{"formula": "HfS₂(0001) [P3̄m1] with a CuAlS₂(101) [I4̄2d] overlayer", "xc": "r2SCAN+rVV10", "work of separation W_sep [J/m^2]": 0.233, "minimum atom–atom distance between film and substrate [Å]": 2.28, "dipole-induced potential shift at the interface [eV]": 0.197}
{"formula": "SrZn₂As₂(0001) [P3̄m1] with a TiN(100) [Fm3̄m] overlayer", "xc": "r2SCAN+rVV10", "remark": "this method failed a lab check: work of separation", "work of separation W_sep [J/m^2]": 0.885}